DFT results

Q: What does r2SCAN+rVV10 give for Ba3WO5Cl2 in Imm2?
A: The formation energy with respect to competing phases is 62 meV/atom.